Simulation summary

crystal, space group, case, functional, remark, result
Nb₂WMo₄, Fmm2, +1.2% strain applied along the [010] axis, DFT (r2SCAN), -, average DOS within approximately ±0.2 eV of the Fermi level 0.526 states/eV per atom; strain energy per atom 1.627 meV/atom; stress along the uniaxial loading direction (positive for tension) 2.786 GPa
Mg6CdAl, P4/mmm, -, LAK, -, average DOS within approximately ±0.2 eV of the Fermi level 0.350 states/eV per atom
TiSnS2Se2, C2/m, "+1.6% biaxial strain in the (100) plane, other dimensions held", DFT (r2SCAN), -, average DOS within approximately ±0.2 eV of the Fermi level 0.202 states/eV per atom
Rb₂NbBr₆, Fm-3m, -, AM05, -, average DOS within approximately ±0.2 eV of the Fermi level 1.092 states/eV per atom; Hill-averaged shear modulus GH 5.35 GPa; Hill-averaged Young's modulus 13.67 GPa; elastic stiffness constant C11 14.94 GPa; elastic stiffness constant C12 7.85 GPa; elastic stiffness constant C44 7.06 GPa
Pd₆NiSn, P4/mmm, -, optPBE-vdW, -, average DOS within approximately ±0.2 eV of the Fermi level 1.447 states/eV per atom
ordered GaP₀.₂As₀.₈, R-3m, -, DFT-PBEsol, doubtful, average DOS within approximately ±0.2 eV of the Fermi level 0.534 states/eV per atom
Ni7GaAs2, I4/mmm, +1% biaxial strain in the (001) plane, DFT-PBEsol, -, average DOS within approximately ±0.2 eV of the Fermi level 0.504 states/eV per atom; strain energy per atom 1.336 meV/atom; half-trace of the in-plane stress tensor (compression negative) 1.367 GPa
Mg₃Pd₄Al₂, P-3m1, -, vdW-DF-cx, -, average DOS within approximately ±0.2 eV of the Fermi level 0.347 states/eV per atom
TiV₂Cu, P4mm, keeping the TiNb₂Cu lattice, AM05, -, average DOS within approximately ±0.2 eV of the Fermi level 1.437 states/eV per atom; mean Fermi speed 1.983 10⁵ m/s
CrCo₃, P6₃/mmc, -, DFT-PBEsol, -, average DOS within approximately ±0.2 eV of the Fermi level 1.181 states/eV per atom
Pd₈Al, I4/mmm, under 1.5 GPa pressure, mBEEF, -, average DOS within approximately ±0.2 eV of the Fermi level 1.001 states/eV per atom
NbCr₆Mo, P4/mmm, [100]–[001] shear strain: +3.38%, vdW-DF3-opt1, -, average DOS within approximately ±0.2 eV of the Fermi level 0.566 states/eV per atom